crystal; system; method; remark; infrared intensity (per cell, field normal to the surface) [km/mol]
α-cristobalite SiO2(101) with 4.9 single silanols per nm²; band of the torsion of OH bonded to Hf (one mode per cell) at the reacting site before the step Hf-O-H* + Ti(OMe)4 → Hf-O-Ti(OMe)3* + MeOH (earlier: HfCl4 binds at O-H and loses Cl as HCl, then H2O replaces the grafted group's Cl with OH, releasing HCl (three times)), 1.6 nm² cell; r2SCAN+rVV10; "not checked against measurements; less sure, as it couples to atoms that were held"; 24